Task: estimate the r²SCAN result for Cu replacing Y (Cu_Y) in cubic yttrium oxide (Y sublattice position coordinated by 6 O atoms, mean separation 2.28 Å, total spin magnetization 1 μB (charge state +1), 2 μB (charge state 0), metastable state of the 0 defect) (remark: a lower electronic state was found; one vibration describes it poorly; the host also self-traps holes; from an extrapolated curve; such barriers missed their lab check, and real ones can be far lower).
Answer: classical hole capture barrier at charge 0 from the configuration coordinate diagram 0.19 eV and Marcus hole-capture barrier, q = 0 0.16 eV

Q: What does HISS give for H in an interstitial position (H_i) in 2H-tungsten disulfide (space group P6_3/mmc) (M_tot = 1 μ_B at q = 0, M_tot = 0 μ_B at q = -1) (remark: such barriers missed their lab check, and real ones can be far lower)?
A: The classical electron capture barrier at charge 0 from the configuration coordinate diagram is 0.06 eV and the Marcus-theory energy barrier to electron capture, initial charge 0 is 0.09 eV.

Task: estimate the HSE result for Co replacing Ti (Co_Ti) in rutile titanium dioxide (space group P4_2/mnm) (M_tot = 3 μ_B at q = +2, M_tot = 2 μ_B at q = +1) (remark: the same atoms are lower as another defect; one charge is never the lowest (negative U); the carrier changes its orbital on the way; depends on the cell's size; from an extrapolated curve; such barriers missed their lab check, and real ones can be far lower).
Answer: classical electron capture barrier at charge +2 from the configuration coordinate diagram 0.95 eV and Marcus-theory energy barrier to electron capture, initial charge +2 0.78 eV

Q: What does r²SCAN give for Au on Sn's site in rutile SnO2 (space group P42/mnm) (net spin 0 μB at charge +1 and 1 μB at charge 0) (remark: the carrier changes its orbital on the way; from an extrapolated curve; such barriers missed their lab check, and real ones can be far lower)?
A: The classical electron capture barrier at charge +1 from the configuration coordinate diagram is 0.04 eV.

Q: What does r²SCAN give for a Cd–vacancy defect pair (Cd_Ga–Vac_Ga) in wurtzite gallium nitride (space group P6_3mc) (M_tot = 2 μ_B at q = 0, M_tot = 3 μ_B at q = -1, metastable state at q = 0) (remark: the same atoms are lower as another defect; may be a broken-symmetry spin state; the spin is unsure; from an extrapolated curve; such barriers missed their lab check, and real ones can be far lower)?
A: The classical hole capture barrier at charge -1 from the configuration coordinate diagram is 0.02 eV.

Q: What does DD-r2SCAN give for Mg replacing Al (Mg_Al) in theta-alumina (at the Al site with 6 O neighbors (average distance 1.93 Å), spin moment 2 μB in the +1 charge state and 1 μB in the 0 charge state) (remark: from an extrapolated curve; such barriers missed their lab check, and real ones can be far lower)?
A: The classical hole capture barrier at charge 0 from the configuration coordinate diagram is 0.00 eV and the Marcus hole-capture barrier, q = 0 is 0.00 eV.

Task: estimate the DD-r2SCAN result for W replacing In (W_In) in zinc-blende indium phosphide (M_tot = 2 μ_B at q = +1, M_tot = 1 μ_B at q = 0) (remark: from an extrapolated curve; such barriers missed their lab check, and real ones can be far lower).
Answer: classical electron capture barrier at charge +1 from the configuration coordinate diagram 0.05 eV

Task: estimate the HISS result for an O self-interstitial (O_i) in m-zirconia (M_tot = 0 μ_B at q = 0, M_tot = 1 μ_B at q = -1) (remark: a lower electronic state was found; one charge is never the lowest (negative U); one vibration describes it poorly; the host also self-traps holes; such barriers missed their lab check, and real ones can be far lower).
Answer: classical hole capture barrier at charge -1 from the configuration coordinate diagram 0.00 eV

Task: estimate the r²SCAN result for a La vacancy defect (Vac_La) in rhombohedral perovskite lanthanum aluminate (M_tot = 1 μ_B at q = -2, M_tot = 0 μ_B at q = -3) (remark: depends on the cell's size; such barriers missed their lab check, and real ones can be far lower).
Answer: classical hole capture barrier at charge -3 from the configuration coordinate diagram 0.00 eV and Marcus hole-capture barrier, q = -3 0.00 eV

Task: estimate the HSE result for Ta on Hf's site next to interstitial H in HfZrO4 (space group Pc) (net spin 0 μB at charge 0 and 1 μB at charge -1, in a metastable form at charge -1) (remark: such barriers missed their lab check, and real ones can be far lower).
Answer: classical electron capture barrier at charge 0 from the configuration coordinate diagram 0.00 eV and Marcus-theory energy barrier to electron capture, initial charge 0 0.00 eV

Q: What does DD-r2SCAN give for Os replacing Ti (Os_Ti) in antiferrodistortive strontium titanate (M_tot = 2 μ_B at q = 0, M_tot = 1 μ_B at q = -1) (remark: the carrier changes its orbital on the way; depends on the cell's size; may include a distortion of the host itself; from an extrapolated curve; such barriers missed their lab check, and real ones can be far lower)?
A: The classical hole capture barrier at charge -1 from the configuration coordinate diagram is 2.19 eV.

Task: estimate the r²SCAN result for interstitial C next to interstitial H in C (space group Fd-3m) (net spin 1 μB at charge 0 and 0 μB at charge -1) (remark: such barriers missed their lab check, and real ones can be far lower).
Answer: classical electron capture barrier at charge 0 from the configuration coordinate diagram 2.01 eV and Marcus-theory energy barrier to electron capture, initial charge 0 1.51 eV

Task: estimate the HSE result for a Hf–vacancy defect pair (Hf_Ga–Vac_Ga) in beta-gallium oxide (4-fold O-coordinated Ga site (mean distance 1.84 Å) and 4-fold O-coordinated Ga site (mean distance 1.84 Å), total magnetic moment 2 μB for q = 0 and 1 μB for q = -1) (remark: it has rearranged away from the named sites; one charge is never the lowest (negative U); the carrier changes its orbital on the way; from an extrapolated curve; such barriers missed their lab check, and real ones can be far lower).
Answer: classical electron capture barrier at charge 0 from the configuration coordinate diagram 0.18 eV

Q: What does r²SCAN give for C replacing O (C_O) in A-lanthanum oxide (M_tot = 0 μ_B at q = +4, M_tot = 1 μ_B at q = +3, metastable state at q = +3) (remark: it has rearranged away from the named sites; one charge is never the lowest (negative U); the host also self-traps holes; such barriers missed their lab check, and real ones can be far lower)?
A: The classical hole capture barrier at charge +3 from the configuration coordinate diagram is 0.30 eV and the Marcus hole-capture barrier, q = +3 is 0.41 eV.

Q: What does HISS give for a C–La defect pair (C_O–La_Hf) in monoclinic hafnium oxide (O sublattice position coordinated by 3 Hf atoms, mean separation 2.08 Å, total spin magnetization 2 μB (charge state +1), 1 μB (charge state 0), metastable state of the 0 defect) (remark: it has rearranged away from the named sites; one charge is never the lowest (negative U); such barriers missed their lab check, and real ones can be far lower)?
A: The classical electron capture barrier at charge +1 from the configuration coordinate diagram is 1.05 eV and the Marcus-theory energy barrier to electron capture, initial charge +1 is 0.51 eV.

Task: estimate the HSE result for Tc replacing In (Tc_In) in cubic indium oxide (at the In site with 6 O neighbors (average distance 2.19 Å), spin moment 1 μB in the +3 charge state and 2 μB in the +2 charge state) (remark: such barriers missed their lab check, and real ones can be far lower).
Answer: classical electron capture barrier at charge +3 from the configuration coordinate diagram 0.14 eV and Marcus-theory energy barrier to electron capture, initial charge +3 0.16 eV

Q: What does HSE give for Fe on Ga's site in CuAu-I ordered InGaAs2 (space group P-4m2) (net spin 5 μB at charge 0 and 4 μB at charge -1) (remark: such barriers missed their lab check, and real ones can be far lower)?
A: The classical electron capture barrier at charge 0 from the configuration coordinate diagram is 0.28 eV, the Marcus-theory energy barrier to electron capture, initial charge 0 is 0.29 eV, the classical hole capture barrier at charge -1 from the configuration coordinate diagram is 0.04 eV and the Marcus hole-capture barrier, q = -1 is 0.04 eV.

Task: estimate the HISS result for C on O's site in MgO (space group Fm-3m) (net spin 2 μB at charge 0 and 1 μB at charge -1) (remark: the carrier changes its orbital on the way; from an extrapolated curve; such barriers missed their lab check, and real ones can be far lower).
Answer: classical electron capture barrier at charge 0 from the configuration coordinate diagram 0.81 eV and classical hole capture barrier at charge -1 from the configuration coordinate diagram 2.09 eV

Q: What does HSE give for W in an interstitial position (W_i) in zinc-blende gallium arsenide (space group F-43m) (M_tot = 1 μ_B at q = +1, M_tot = 0 μ_B at q = 0) (remark: from an extrapolated curve; such barriers missed their lab check, and real ones can be far lower)?
A: The classical hole capture barrier at charge 0 from the configuration coordinate diagram is 1.19 eV.

Q: What does r²SCAN give for a F–F defect pair (F_C–F_i) in 4H-silicon carbide (space group P6_3mc) (at the k site of C, total magnetic moment 1 μ_B for q = +1 and 0 μ_B for q = 0) (remark: such barriers missed their lab check, and real ones can be far lower)?
A: The classical electron capture barrier at charge +1 from the configuration coordinate diagram is 0.09 eV and the Marcus-theory energy barrier to electron capture, initial charge +1 is 0.08 eV.

Task: estimate the HSE result for a C–Cl defect pair (C_Si–Cl_i) in diamond cubic silicon (space group Fd-3m) (M_tot = 1 μ_B at q = 0, M_tot = 0 μ_B at q = -1, metastable state at q = -1) (remark: one charge would lose its carrier to a band; such barriers missed their lab check, and real ones can be far lower).
Answer: classical electron capture barrier at charge 0 from the configuration coordinate diagram 0.08 eV and Marcus-theory energy barrier to electron capture, initial charge 0 0.07 eV

Q: What does r²SCAN give for Hg on Ge's site in rutile GeO2 (space group P42/mnm) (net spin 1 μB at charge -1 and 0 μB at charge -2) (remark: such barriers missed their lab check, and real ones can be far lower)?
A: The classical electron capture barrier at charge -1 from the configuration coordinate diagram is 0.00 eV, the Marcus-theory energy barrier to electron capture, initial charge -1 is 0.00 eV and the Marcus hole-capture barrier, q = -2 is 0.26 eV.

Task: estimate the DD-r2SCAN result for As replacing O (As_O) in wurtzite zinc oxide (M_tot = 1 μ_B at q = +4, M_tot = 0 μ_B at q = +3) (remark: it has rearranged away from the named sites; one charge is never the lowest (negative U); the same atoms are lower as another defect; an unsure charge correction; from an extrapolated curve; such barriers missed their lab check, and real ones can be far lower).
Answer: classical electron capture barrier at charge +4 from the configuration coordinate diagram 0.50 eV

Q: What does HISS give for Ni replacing Zn (Ni_Zn) in zinc telluride (ZnTe) (space group F-43m) (M_tot = 2 μ_B at q = 0, M_tot = 1 μ_B at q = -1) (remark: from an extrapolated curve; such barriers missed their lab check, and real ones can be far lower)?
A: The classical hole capture barrier at charge -1 from the configuration coordinate diagram is 1.22 eV.

Q: What does DD-r2SCAN give for Zr on Si's site next to interstitial H in α-quartz SiO2 (space group P3221) (net spin 1 μB at charge 0 and 0 μB at charge -1, in a metastable form at charge 0) (remark: one charge is never the lowest (negative U); one vibration describes it poorly; such barriers missed their lab check, and real ones can be far lower)?
A: The classical electron capture barrier at charge 0 from the configuration coordinate diagram is 0.76 eV, the Marcus-theory energy barrier to electron capture, initial charge 0 is 0.35 eV and the Marcus hole-capture barrier, q = -1 is 0.82 eV.

Task: estimate the r²SCAN result for Fe on B's site in BN (space group F-43m) (net spin 5 μB at charge 0 and 4 μB at charge -1) (remark: such barriers missed their lab check, and real ones can be far lower).
Answer: classical electron capture barrier at charge 0 from the configuration coordinate diagram 2.12 eV and Marcus-theory energy barrier to electron capture, initial charge 0 2.15 eV

Task: estimate the r²SCAN result for O on Sb's site in zinc-blende GaSb (space group F-43m) (net spin 1 μB at charge 0 and 0 μB at charge -1, in a metastable form at charge -1) (remark: one charge is never the lowest (negative U); from an extrapolated curve; such barriers missed their lab check, and real ones can be far lower).
Answer: classical hole capture barrier at charge -1 from the configuration coordinate diagram 0.01 eV

Q: What does DD-r2SCAN give for H in an interstitial position (H_i) in zinc-blende ZnSe (M_tot = 1 μ_B at q = 0, M_tot = 0 μ_B at q = -1) (remark: one charge is never the lowest (negative U); one vibration describes it poorly; from an extrapolated curve; such barriers missed their lab check, and real ones can be far lower)?
A: The classical hole capture barrier at charge -1 from the configuration coordinate diagram is 0.24 eV.

Q: What does HISS give for Co replacing Hf (Co_Hf) in hafnon (hafnium silicate) (M_tot = 5 μ_B at q = 0, M_tot = 4 μ_B at q = -1) (remark: the carrier moves to other atoms on the way, and a lower barrier may exist; such barriers missed their lab check, and real ones can be far lower)?
A: The classical hole capture barrier at charge -1 from the configuration coordinate diagram is 0.02 eV and the Marcus hole-capture barrier, q = -1 is 0.00 eV.

Q: What does HSE give for an Al–Li defect pair (Al_Zn–Li_Zn) in IGZO (InGaZnO4) (space group P2/m) (ordered-cation model, N↑ − N↓ equivalent to 1 μB at q = +1 and 0 μB at q = 0) (remark: such barriers missed their lab check, and real ones can be far lower)?
A: The classical electron capture barrier at charge +1 from the configuration coordinate diagram is 0.48 eV.

Task: estimate the HSE result for a Bi–P defect pair (Bi_Ge–P_Ge) in diamond-cubic germanium (space group Fd-3m) (M_tot = 1 μ_B at q = +1, M_tot = 0 μ_B at q = 0) (remark: one charge is never the lowest (negative U); it has rearranged away from the named sites; one vibration describes it poorly; such barriers missed their lab check, and real ones can be far lower).
Answer: classical hole capture barrier at charge 0 from the configuration coordinate diagram 0.12 eV